Si: the Si(001) surface with 1 B and 3 Ge added, and 1 Si removed, structure 051fba was studied in PBEsol, where its E − E_start equals -2.19 eV.